Calculated properties

1. tetragonal Ta₃Mo₂ [I4/mmm]: PBEsol+DMFT calculated band gap Eg 0.00 eV
2. HfZrNb2V4Ge4 [I4mm]: r²SCAN wavenumber of the lowest-lying optical phonon at the Brillouin zone centre (negative if imaginary) 92.19 cm-1